Formula  Space group  Method  Remark  Result  experiment
YScRuAg  P4mm, no. 99  PET-OMat-S (machine-learned potential)  -  elastic stiffness coefficient c44 34.17 GPa; Poisson's ratio (Hill) 0.321; longitudinal sound velocity v_l (polycrystalline) 4.294 km s⁻¹; v_t (polycrystal) 2.207 km s⁻¹; Debye temperature derived from elastic moduli 269.9 K  -
BaPd2Ge  P6_3/mmc, no. 194  PET-OMat-S (machine-learned potential)  -  elastic stiffness coefficient c44 9.26 GPa; Poisson's ratio (Hill) 0.367; longitudinal sound velocity v_l (polycrystalline) 3.251 km s⁻¹; v_t (polycrystal) 1.489 km s⁻¹; Debye temperature derived from elastic moduli 172.7 K  -
AgCd2AlTe4  I-42m, no. 121  DFT-HSE06  -  elastic stiffness coefficient c44 21.90 GPa; Poisson's ratio (Hill) 0.331; longitudinal sound velocity v_l (polycrystalline) 3.403 km s⁻¹; v_t (polycrystal) 1.712 km s⁻¹; Debye temperature derived from elastic moduli 178.1 K  -
MgZnCdHgTe4  I-4, no. 82  DFT-r2SCAN  -  elastic stiffness coefficient c44 22.03 GPa; highest Gamma-point phonon wavenumber of the calculated cell 254.1 1/cm; Poisson's ratio (Hill) 0.329; longitudinal sound velocity v_l (polycrystalline) 3.318 km s⁻¹; v_t (polycrystal) 1.676 km s⁻¹; Debye temperature derived from elastic moduli 174.4 K  -
MoCuAl4  P4/mmm  PET-OMAD-S (machine-learned potential)  -  elastic stiffness coefficient c44 61.65 GPa; Poisson's ratio (Hill) 0.396  -
YHBrI  P-3m1, no. 164  SevenNet-0+D3(BJ) (machine-learned potential)  -  elastic stiffness coefficient c44 3.70 GPa; Poisson's ratio (Hill) 0.303  -
Ni7GaAs2  I4/mmm, no. 139  PET-OMat-S (machine-learned potential)  -  elastic stiffness coefficient c44 86.64 GPa; Poisson's ratio (Hill) 0.353; longitudinal sound velocity v_l (polycrystalline) 5.284 km s⁻¹; v_t (polycrystal) 2.517 km s⁻¹; Debye temperature derived from elastic moduli 361.7 K  -
V4W3  I4/mmm, no. 139  PET-OMAD-S (machine-learned potential)  -  elastic stiffness coefficient c44 36.14 GPa; Poisson's ratio (Hill) 0.387; longitudinal sound velocity v_l (polycrystalline) 4.783 km s⁻¹; v_t (polycrystal) 2.053 km s⁻¹; Debye temperature derived from elastic moduli 285.8 K  -
ZrBi  P4/nmm  PET-OMAD-S (machine-learned potential)  -  elastic stiffness coefficient c44 31.79 GPa; Poisson's ratio (Hill) 0.307; longitudinal sound velocity v_l (polycrystalline) 3.668 km s⁻¹; v_t (polycrystal) 1.937 km s⁻¹; Debye temperature derived from elastic moduli 222.4 K  -
IrRh4In5  P4/mmm, no. 123  MACE-MPA-0 (machine-learned potential)  -  elastic stiffness coefficient c44 77.14 GPa; Poisson's ratio (Hill) 0.361; longitudinal sound velocity v_l (polycrystalline) 4.267 km s⁻¹; v_t (polycrystal) 1.989 km s⁻¹; Debye temperature derived from elastic moduli 259.3 K  -
HfTaGaC  P-3m1, no. 164  SevenNet-0 (machine-learned potential)  -  elastic stiffness coefficient c44 57.25 GPa; Poisson's ratio (Hill) 0.322; longitudinal sound velocity v_l (polycrystalline) 4.188 km s⁻¹; v_t (polycrystal) 2.147 km s⁻¹; Debye temperature derived from elastic moduli 287.0 K  -
Cs2MgI4  I4/mmm, no. 139  MACE-MPA-0 (machine-learned potential)  -  elastic stiffness coefficient c44 5.51 GPa; Poisson's ratio (Hill) 0.287  -
Ba2AuO2I  R-3m  MACE-MPA-0 (machine-learned potential)  -  elastic stiffness coefficient c44 9.86 GPa; Poisson's ratio (Hill) 0.355; longitudinal sound velocity v_l (polycrystalline) 3.096 km s⁻¹; v_t (polycrystal) 1.470 km s⁻¹; Debye temperature derived from elastic moduli 158.6 K  -
SnC6Si  I-4, no. 82  PET-OMat-S (machine-learned potential)  -  elastic stiffness coefficient c44 231.3 GPa; highest Gamma-point phonon wavenumber of the calculated cell 975.6 1/cm; Poisson's ratio (Hill) 0.198; Vickers hardness (empirical model) 27.86 GPa; longitudinal sound velocity v_l (polycrystalline) 9.822 km s⁻¹; v_t (polycrystal) 6.029 km s⁻¹  -
NbW4Mo  P3m1, no. 156  PET-OMAD-S (machine-learned potential)  -  elastic stiffness coefficient c44 104.3 GPa; Poisson's ratio (Hill) 0.331; longitudinal sound velocity v_l (polycrystalline) 4.989 km s⁻¹; v_t (polycrystal) 2.509 km s⁻¹; Debye temperature derived from elastic moduli 333.0 K  -
Cs2SnF6  Fm-3m, no. 225  DFT-r2SCAN  -  elastic stiffness coefficient c44 5.94 GPa; Poisson's ratio (Hill) 0.331  -
Ti2TaCu6  P6/mmm, no. 191  EAM (force field)  -  elastic stiffness coefficient c44 28.05 GPa; Poisson's ratio (Hill) 0.328; longitudinal sound velocity v_l (polycrystalline) 4.570 km s⁻¹; v_t (polycrystal) 2.313 km s⁻¹; Debye temperature derived from elastic moduli 321.1 K  -
AcCuF6  R-3m  DFT-PBEsol  -  elastic stiffness coefficient c44 39.44 GPa; maximum site-projected spin moment 1.070 Bohr magnetons; Poisson's ratio (Hill) 0.321; longitudinal sound velocity v_l (polycrystalline) 4.951 km s⁻¹; v_t (polycrystal) 2.544 km s⁻¹; Debye temperature derived from elastic moduli 365.3 K  -
Au4Cu4In  I4/m, no. 87  PET-OMat-S (machine-learned potential)  doubtful: it relaxed to a cell whose proportions differ from the given one's by over 8%  elastic stiffness coefficient c44 28.14 GPa; Poisson's ratio (Hill) 0.426; longitudinal sound velocity v_l (polycrystalline) 3.210 km s⁻¹; v_t (polycrystal) 1.152 km s⁻¹; Debye temperature derived from elastic moduli 154.9 K  -
GeSi7C7Sn  R3m, no. 160  PET-OMAD-S (machine-learned potential)  -  elastic stiffness coefficient c44 67.76 GPa; Poisson's ratio (Hill) 0.272; Vickers hardness (empirical model) 13.72 GPa  -
rhombohedral Sb  -  PET-OMat-S (machine-learned potential)  -  elastic stiffness coefficient c44 23.46 GPa; Poisson's ratio (Hill) 0.283; longitudinal sound velocity v_l (polycrystalline) 3.205 km s⁻¹; v_t (polycrystal) 1.764 km s⁻¹; Debye temperature derived from elastic moduli 184.2 K  C44 = 39.3 GPa (single crystal, 295 K), Poisson's ratio = 0.251, longitudinal speed of sound = 3.14 km/s (298 K), transverse speed of sound = 1800 m/s (295 K), Debye temperature = 200 K (calorimetric, heat capacity Debye fit)
Ca3PdZn8  C2/m, no. 12  MACE-MPA-0 (machine-learned potential)  -  elastic stiffness coefficient c44 28.90 GPa; Poisson's ratio (Hill) 0.300; longitudinal sound velocity v_l (polycrystalline) 3.968 km s⁻¹; v_t (polycrystal) 2.120 km s⁻¹; Debye temperature derived from elastic moduli 265.2 K  -
Sc2Zn2O5  P-3m1  SevenNet-l3i5 (machine-learned potential)  -  elastic stiffness coefficient c44 8.70 GPa; Poisson's ratio (Hill) 0.349  -
BaCdOPo  P6_3mc, no. 186  PET-MAD-S 1.6 (machine-learned potential)  -  elastic stiffness coefficient c44 20.69 GPa; Poisson's ratio (Hill) 0.303; longitudinal sound velocity v_l (polycrystalline) 3.227 km s⁻¹; v_t (polycrystal) 1.715 km s⁻¹; Debye temperature derived from elastic moduli 185.7 K  -
L12 MnNi3  -  DFT-PBEsol  -  elastic stiffness coefficient c44 146.9 GPa; maximum site-projected spin moment 3.054 Bohr magnetons; Poisson's ratio (Hill) 0.280; longitudinal sound velocity v_l (polycrystalline) 6.181 km s⁻¹; v_t (polycrystal) 3.415 km s⁻¹; Debye temperature derived from elastic moduli 513.2 K  ordered moment = 3.18 μB (for Mn, ordered alloy, average Mn moment)
CaPt2Au4  I4/mmm, no. 139  MACE-MPA-0 (machine-learned potential)  -  elastic stiffness coefficient c44 19.59 GPa; highest Gamma-point phonon wavenumber of the calculated cell 164.6 1/cm; Poisson's ratio (Hill) 0.392; longitudinal sound velocity v_l (polycrystalline) 3.184 km s⁻¹; v_t (polycrystal) 1.342 km s⁻¹; Debye temperature derived from elastic moduli 168.9 K  -
chalcopyrite ZnGeP2  I-42d, no. 122  DFT-r2SCAN  -  elastic stiffness coefficient c44 71.17 GPa; Poisson's ratio (Hill) 0.231; longitudinal sound velocity v_l (polycrystalline) 6.158 km s⁻¹; v_t (polycrystal) 3.643 km s⁻¹; Debye temperature derived from elastic moduli 443.4 K  Debye temperature = 428 K (low-temperature limit, T to 0 K)
ScMnPb  P4/nmm  MACE-MPA-0 (machine-learned potential)  -  elastic stiffness coefficient c44 15.17 GPa; Poisson's ratio (Hill) 0.318; longitudinal sound velocity v_l (polycrystalline) 3.457 km s⁻¹; v_t (polycrystal) 1.788 km s⁻¹; Debye temperature derived from elastic moduli 213.9 K  -
AgCuSn  I4/mmm, no. 139  PET-OMAD-S (machine-learned potential)  -  elastic stiffness coefficient c44 0.66 GPa; Poisson's ratio (Hill) 0.445; longitudinal sound velocity v_l (polycrystalline) 3.337 km s⁻¹; v_t (polycrystal) 1.048 km s⁻¹; Debye temperature derived from elastic moduli 136.2 K  -
In4P2AsSb  P3m1, no. 156  DFT-PBEsol  -  elastic stiffness coefficient c44 21.05 GPa; Poisson's ratio (Hill) 0.307; Vickers hardness (empirical model) 3.730 GPa; longitudinal sound velocity v_l (polycrystalline) 4.098 km s⁻¹; v_t (polycrystal) 2.164 km s⁻¹; Debye temperature derived from elastic moduli 236.5 K  -
Ta4W5  I4/mmm, no. 139  PET-OMat-S (machine-learned potential)  -  elastic stiffness coefficient c44 75.38 GPa; highest Gamma-point phonon wavenumber of the calculated cell 188.1 1/cm; Poisson's ratio (Hill) 0.349; longitudinal sound velocity v_l (polycrystalline) 4.416 km s⁻¹; v_t (polycrystal) 2.129 km s⁻¹; Debye temperature derived from elastic moduli 277.2 K  -
Ta4NbIr5  P4/mmm, no. 123  PET-OMat-S (machine-learned potential)  -  elastic stiffness coefficient c44 117.1 GPa; Poisson's ratio (Hill) 0.332; longitudinal sound velocity v_l (polycrystalline) 4.598 km s⁻¹; v_t (polycrystal) 2.307 km s⁻¹; Debye temperature derived from elastic moduli 304.8 K  -